DFT results

compound & symmetry & case & functional & remark & result & observed \\
\hline
CsCl-type MgRh(110) surface & - & - & r²SCAN+rVV10 & - & electron work function 4.40 eV & - \\
KBaPd6 & P-6m2, hexagonal & - & r2SCAN meta-GGA & - & rigidity modulus 28 GPa; modulus of elasticity 76 GPa & - \\
La2RuRhGe2(001) surface & P-4m2, tetragonal & - & r2SCAN meta-GGA & - & surface energy γ 0.44 J/m² & - \\
AlTa2N3 & P63/mmc, hexagonal & - & r2SCAN meta-GGA & - & net magnetization 0.00 μB per atom & - \\
Bi4Ru6O19 & P1, triclinic & - & PET-OMat corrected by r²SCAN, by classical dynamics & - & log10 of the O tracer diffusion coefficient (or its upper bound) at 1200 K with 2% O vacancies, from MD with a DFT-corrected potential -7.59 cm²/s; log O-ion conductivity (or upper bound) at 1200 K with 2% O vacancies -1.91 log₁₀ of S/cm & - \\
RbRu2O6 & P-31m, trigonal & - & r2SCAN meta-GGA & - & ΔHf -1.19 eV per atom & - \\
LiZnGaAs2 & P-4m2 & (201) surface & r²SCAN+rVV10 & - & surface energy γ 0.78 J/m² & - \\
TaWCN & P3m1, trigonal & - & r2SCAN meta-GGA & - & ΔHf -0.67 eV per atom & - \\
Sc2AsS(10-14) surface & R-3m, rhombohedral & - & r2SCAN meta-GGA & on (10−14), N next to Sc, H to As and Sc & r2SCAN E_act for NH3_ads dissociation 1.60 eV; activation barrier Ea for dissociative adsorption of NH3(g) calculated with the r2SCAN functional 0.66 eV; adsorption energy ΔE_ads of NH3 dissociated into neighboring fragments, calculated with r2SCAN 0.60 eV; r2SCAN transition-state energy for NH3 dissociation 0.66 eV & - \\
Y2Al25N27 & F222, orthorhombic & point defect Be_Al & derived from HSE06, and from the study of a defect (r²SCAN, against HSE06's band edges) & - & distance from the dopant's acceptor transition level to the nearer of the VBM and CBM 1.82 eV & - \\
BiNiPd2Te3 & P3m1, trigonal & - & DFT (PBEsol) & - & rigidity modulus 26 GPa; modulus of elasticity 70 GPa & - \\
InVI3 & Cmcm & - & HSE06 hybrid DFT & - & calculated energy band gap 2.61 eV & - \\
B1 NbC(100) surface & - & - & r2SCAN meta-GGA & - & surface energy γ 1.54 J/m² & NbC (Fm-3m): mean surface energy 2.35 J/m² \\
BaB4C2N2 & Cmce & - & r2SCAN meta-GGA & - & calculated energy band gap 0.21 eV & - \\
Pb2Al6SnSi6O24 & P-3, trigonal & - & r2SCAN meta-GGA & - & ΔHf -2.87 eV per atom & - \\
NiHf(BO3)2 & R-3 & (01-12) surface & r2SCAN meta-GGA & - & surface energy γ 1.02 J/m² & - \\
Gd8V7O24 & P-1, triclinic & - & r2SCAN meta-GGA & - & rigidity modulus 79 GPa; modulus of elasticity 205 GPa & - \\
Sc2Mg7Sn & P4/mmm, tetragonal & - & r2SCAN meta-GGA & - & rigidity modulus 25 GPa; modulus of elasticity 63 GPa & - \\
Ca3Ga2Te2O12 & I-42d, tetragonal & - & HSE06 hybrid DFT & - & calculated direct band gap 3.38 eV & - \\
Ac3TlO & Pm-3m, cubic & - & r²SCAN+rVV10 & - & net magnetization 0.00 μB per atom & - \\
ZnSc5GaAl4O16 & P21/m, monoclinic & - & r2SCAN meta-GGA & - & volumetric mass density 4.20 g/cc; atomisation energy per atom 6.43 eV per atom & - \\
NaAgAl2(CO3)2(OH)4 & C2/m, monoclinic & - & r²SCAN+rVV10 & - & bulk modulus B0 70 GPa & - \\
TlV3O8 & P2/c, monoclinic & - & HSE06 hybrid DFT & - & calculated energy band gap 2.02 eV & - \\
LiNbO3-type NiTiO3 & - & - & r²SCAN+U & - & rigidity modulus 85 GPa; modulus of elasticity 223 GPa & - \\